DFT results

When a Si atom (bonded to 4 Cl, and to O of the surface) of intact adsorbed SiCl4 on amorphous Al2O3 surface at a coverage of 7.2 OH per nm² (coverage = 0.90/nm2) is calculated with r2SCAN on r2SCAN+rVV10 geometries (remark: one small patch, and a learned potential made the glass; the surface is metastable, as it has a lower form; a bond of the surface opens), the Bader charge of Si (ground state) is 2.94 e, the Bader charge of Si (with the core hole, counting its charge) is 2.34 e and the adsorbate's gain of Bader electrons with the core hole (which overstates the charge transfer) is 0.22. When P on O's site in α-quartz SiO2 (P3221) (net spin 0 μB at charge +3 and 1 μB at charge +2) is calculated with HISS (remark: it has rearranged away from the named sites; one charge is never the lowest (negative U); a lower electronic state was found; an unsure charge correction; one vibration describes it poorly; such values missed their lab check), the Huang Rhys factor (charge +3, from the geometry of charge +2) is 43, the effective phonon energy (charge +3, along the +3/+2 configuration coordinate) is 45 meV, the Huang Rhys factor (charge +2, from the geometry of charge +3) is 120, the effective phonon energy (charge +2, along the +3/+2 configuration coordinate) is 21 meV and the emission width at 0 K (electron capture at charge +3) is 0.60 eV. We ran r2SCAN+rVV10//rev-vdW-DF2 on the Mo(321) surface reaction Cp → cyclo[CCHCHCHCH] + H (all species adsorbed) (remark: the same calculation in rev-vdW-DF2 missed its lab check) and found that its activation barrier from the adsorbed reactant is 0.70 eV. We ran LAK on r2SCAN geometries on an In atom (bonded to 5 O; 3.28 Å from the defect) at an O vacancy (charge +2; the missing O was bonded to 1 Ga and 2 Zn; nearest metals Ga at 2.0 Å, Zn at 2.1 Å, Zn at 2.7 Å, Ga at 3.1 Å and Ga at 3.1 Å) in amorphous InGaZnO4 (cooled at 3 K/ps) (remark: such values missed their lab check, which had only other elements; a learned potential made the glass; the structure isn't a minimum in HSE06; includes a lasting rearrangement of the glass) and found that its quadrupole coupling C_Q of ¹¹⁵In is 408 MHz. We ran transition-state theory on r2SCAN+rVV10 on MoOCl4 adsorbed on bare amorphous HfO2 (1.19 nm² cell, gas at 10 Pa) (remark: one patch of a glass that a learned potential made; the adsorbed molecule has a nearly broken bond) and found that its log10 of the equilibrium fractional coverage by the intact molecule, ignoring reactions (250 °C) is 0.0. We ran ωB97M-V//ωB97X-D3(BJ) on gaseous W(C6H6)⁻ (doublet, anion of: (benzene)tungsten) (remark: a ground state's spin is unsure) and found that its electronic energy of the quartet relative to the doublet is 0.13 eV. We ran r2SCAN+rVV10 on the band of the bend of SiH bonded to three Si (10 modes per cell) at the reacting site before the step Si-H* + MoCl5 → Si-MoCl4* + HCl on H-terminated Si(100)-(2×1) (one H per dimer atom) (1.2 nm² surface cell) (remark: not checked against measurements; this method's intensities are noisy on Si and Ge, and weak ones by twofold or more) and found that its infrared intensity (per cell, field normal to the surface) is 3.2 km/mol. When H2 adsorbed on Ru(0001) precovered with 7.9 O per nm² (1.02 nm² cell) is calculated with RPBE//rev-vdW-DF2 (remark: the same calculation in rev-vdW-DF2 missed its lab check on clean surfaces), the adsorption energy (negative if bound) is -0.12 eV. When TiO2 anatase ((101)-oriented film under -3% biaxial strain, space group C2/m) is calculated with r2SCAN+rVV10 (remark: not checked against measurements), the theoretical band gap is 2.6 eV. We ran transition-state theory on r2SCAN+rVV10 on Cu/Cu(111), single adatom at a B-type step with alternating Cu and Ta edge atoms (remark: this method missed its lab check on barriers; the adatom is metastable, as it's lower once it enters or rearranges the surface; the added element's arrangement is assumed; the prefactor is assumed, and may be tenfold off; only a scale, as the barrier is under 3 kT) and found that its rate per path of descending the step by exchange (250 °C) is 1.7e+11 s⁻¹ and its rate per path of descending the step by exchange (400 °C) is 2.9e+11 s⁻¹.